PbHfS₃ (R3c, no. 161); DFT-HSE06; calculated Eg^dir: 2.109 eV; harmonic average of the effective mass of holes over crystal directions: 0.649 m0
CuGa2Te4 (Aem2); DFT (LDA) (remark: doubtful: it includes the strain energy of another functional's geometry); energy relative to the I-42m ordering: 3.611 meV/atom
Pd9InSn2 (P4/mmm); DFT (LDA) (remark: doubtful: it includes the strain energy of another functional's geometry); ΔEf: -0.49 eV per atom
HfPtO₄ (C2/m, no. 12); rev-vdW-DF2 (remark: doubtful); conduction-band effective mass: 3.50 m0
Rb₂PbCd₂Se₄ (C2/m, no. 12), at 6 GPa; DFT-r2SCAN; unit-cell edge length a: 15.71 Å; unit-cell parameter b: 4.234 Å; lattice parameter c: 7.741 Å; crystal density: 6.282 g/cm^3; mean nearest-neighbor separation: 2.793 Å; smallest first-neighbour distance of cadmium: 2.546 Å
IrRh₂Pt₁₂ (I4/m, no. 87); DFT-r2SCAN; calculated electronic band gap: 0.00 eV
W5V2 (I4/mmm); DFT-r2SCAN; crystal density: 15.92 g/cm^3; mean nearest-neighbor separation: 2.694 Å; unit-cell edge length a: 3.127 Å; lattice parameter c: 21.78 Å; average W-site bond length (first coordination sphere): 2.810 Å
Rh3Ru5 (I-4m2); DFT-PBEsol; V/N: 13.4 Å³ per atom
Sr₂Ti₂O₅ (P4/mmm, no. 123); PBEsol+U; V/N: 13.2 Å³ per atom
TeP₂O₆F₂ (P-3, no. 147); SevenNet-l3i5+D3(BJ) (machine-learned potential) (remark: without LO-TO splitting); highest phonon wavenumber at q = 0 (without LO–TO splitting): 999 cm^-1
Au₃In₂ (P-3m1, no. 164), under biaxial strain of +1.6% in the (10-10) plane; PBEsol+D3(BJ); near-Fermi-level density of states (DOS, window half-width ≈ 0.2 eV): 0.288 states/eV per atom
VRhTe (F-43m); DFT-r2SCAN; lowest q = 0 optical phonon frequency ν_opt (minus sign if imaginary): 161.4 cm^-1